Computed values

Q: What does DFT-PBEsol give for atomic Br_ads on the (0001) face of hexagonal Ru (P6_3/mmc, #194) (close-packed A step with fourfold microfacet, stepped (01-19) without reconstruction (A and B steps alternate, average terrace width 10.5 Å), Br* in a terrace-center hcp hollow, 3-fold coordinated by terrace Ru, 8.1 Å of step per Br*) (remark: not checked against measurements)?
A: The energy relative to the most stable terrace site is 0.08 eV.

Task: estimate the r2SCAN+rVV10 on rescaled PBEsol geometries result for atomic P_ads on the (111) face of cubic Cu (Fm-3m, #225) (unreconstructed (557) vicinal, 12.4 Å wide terraces bounded by close-packed A steps (square microfacets), P in mid-terrace hcp hollows with 3 bonds to terrace Cu, adsorbates 7.6 Å apart parallel to the steps) (remark: not checked against measurements).
Answer: energy relative to the most stable terrace site 0.08 eV

Q: What does RPBE on rescaled PBEsol geometries give for atomic O_ads on the (110) face of cubic intermetallic RuAl (Pm-3m, #221) (unreconstructed stepped (5 4 -1) slab, [1-11]-oriented steps, terraces 10.9 Å wide, one O adatom every 10.3 Å along the step, step-bound to 1 edge Al, 1 edge Ru and 1 terrace Ru) (remark: not checked against measurements)?
A: The energy relative to the most stable terrace site is -0.07 eV.

Q: What does r2SCAN+rVV10 on rescaled PBEsol geometries give for atomic F_ads on the (111) face of cubic Ir (Fm-3m, #225) (non-reconstructed (332) vicinal, 12.5 Å terraces separated by close-packed type-B steps with triangular microfacets, F at the step in 1-fold coordination with edge Ir, F–F spacing 8.1 Å along the step) (remark: not checked against measurements)?
A: The energy relative to the most stable terrace site is -0.50 eV.